[DFT (LDA)] Ti4Bi2Sb5As (Amm2), +2.4% biaxial strain in the (010) plane, other dimensions held: density of states within about 0.4 eV of the Fermi level = 0.523 states/eV per atom, energy relative to the unstrained cell = 16.90 meV/atom, mean in-plane stress, positive in tension = 5.008 GPa
[r²SCAN+rVV10] monoclinic Sc4TiVPt6 (C2/m): density of states within about 0.4 eV of the Fermi level = 0.639 states/eV per atom, spin polarisation near the Fermi level = 6.74 %, largest spin moment on one atom = 2.585 μB
[DFT-PBEsol] HfTa2V3C6 (P4/mmm): density of states within about 0.4 eV of the Fermi level = 0.486 states/eV per atom, shear modulus (Hill average) = 215.6 GPa, Young's modulus (Hill average) = 524.0 GPa, elastic constant C11 = 586.2 GPa, elastic constant C12 = 216.1 GPa, elastic constant C13 = 117.0 GPa
[WC] tetragonal BaSrCuO2Se (I4/mmm), +1.5% biaxial strain in the (001) plane, other dimensions held: density of states within about 0.4 eV of the Fermi level = 0.384 states/eV per atom
[DFT-PBEsol] hexagonal Mo5WH6 (P-62m): density of states within about 0.4 eV of the Fermi level = 0.458 states/eV per atom, shear modulus (Hill average) = 161.0 GPa, Young's modulus (Hill average) = 406.4 GPa, highest zone-centre vibration of the computed cell = 1098 cm⁻¹, energy of mixing from WH and MoH in the P63/mmc structure = -1.220 meV/atom, Poisson's ratio (Hill average) = 0.262
[DFT-PBEsol] orthorhombic TiMo3 (Immm): density of states within about 0.4 eV of the Fermi level = 0.775 states/eV per atom, highest zone-centre vibration of the computed cell = 299.3 cm⁻¹
[MVS] monoclinic ordered NbS1.25Se0.75 (Cm), on the lattice of Mo4S5Se3: density of states within about 0.4 eV of the Fermi level = 0.657 states/eV per atom
[DFT-PBEsol] rhombohedral LaYCoNiSe6 (R3): density of states within about 0.4 eV of the Fermi level = 0.589 states/eV per atom, shear modulus (Hill average) = 23.43 GPa, Young's modulus (Hill average) = 64.85 GPa, highest zone-centre vibration of the computed cell = 216.8 cm⁻¹, energy of mixing from La2CoNiSe6 and Y2CoNiSe6 in the R-3 structure = 9.971 meV/atom, Poisson's ratio (Hill average) = 0.384
[DFT-PBEsol] Y2Ir3Ga (R-3m): density of states within about 0.4 eV of the Fermi level = 0.641 states/eV per atom
[r²SCAN+SOC] o-MAX TiMo2AlC2: density of states within about 0.4 eV of the Fermi level = 0.429 states/eV per atom
[rev-vdW-DF2] Mg3HfZr2Ni6 (Immm): density of states within about 0.4 eV of the Fermi level = 0.729 states/eV per atom
[HSEsol] monoclinic Ca4YScSe6 (C2/m): density of states within about 0.4 eV of the Fermi level = 0.289 states/eV per atom, energy of mixing from Ca2ScSe3 and Ca2YSe3 in the Immm structure = 1.161 meV/atom
[DFT (LDA)] cubic LuAl (Pm-3m): density of states within about 0.4 eV of the Fermi level = 0.423 states/eV per atom
[mBEEF] cubic Sc3GeC (Pm-3m): density of states within about 0.4 eV of the Fermi level = 0.450 states/eV per atom
[rev-vdW-DF2] orthorhombic ordered W0.75Mo1.25Ta (Imm2): density of states within about 0.4 eV of the Fermi level = 0.510 states/eV per atom
[r²SCAN+SOC] tetragonal Ir4Pt (I4/m): density of states within about 0.4 eV of the Fermi level = 1.018 states/eV per atom
[rSCAN] Ag3Sn (Pm-3m): density of states within about 0.4 eV of the Fermi level = 0.317 states/eV per atom
[DFT-PBEsol] WV2C2Si (P63/mmc): density of states within about 0.4 eV of the Fermi level = 0.727 states/eV per atom, shear modulus (Hill average) = 135.4 GPa, Young's modulus (Hill average) = 344.3 GPa, elastic constant C11 = 413.9 GPa, elastic constant C12 = 175.6 GPa, elastic constant C13 = 181.0 GPa
[DFT-PBEsol] tetragonal Pt2Ni2AgIrAl6 (I4mm): density of states within about 0.4 eV of the Fermi level = 0.338 states/eV per atom, shear modulus (Hill average) = 56.69 GPa, Young's modulus (Hill average) = 154.1 GPa, highest zone-centre vibration of the computed cell = 365.9 cm⁻¹, Poisson's ratio (Hill average) = 0.359, longitudinal speed of sound in a polycrystal = 5.093 km/s
[revTPSS] cubic Y3ScS4 (Pm-3m): density of states within about 0.4 eV of the Fermi level = 0.473 states/eV per atom, energy of mixing from ScS and YS in the Fm-3m structure = 26.37 meV/atom
[hybrid DFT (HSE06)] orthorhombic SrNiGe3 (Fmm2): density of states within about 0.4 eV of the Fermi level = 0.270 states/eV per atom
[WC] monoclinic In3Al2GaSb6 (C2/m): density of states within about 0.4 eV of the Fermi level = 0.524 states/eV per atom
[rev-vdW-DF2] tetragonal La3YSc4Sb4 (I4mm): density of states within about 0.4 eV of the Fermi level = 1.187 states/eV per atom
[optPBE-vdW] monoclinic Zr2HfNbSe8 (C2/m), +2% biaxial strain in the (100) plane: density of states within about 0.4 eV of the Fermi level = 0.379 states/eV per atom, energy relative to the unstrained cell = 4.256 meV/atom, mean in-plane stress, positive in tension = 1.336 GPa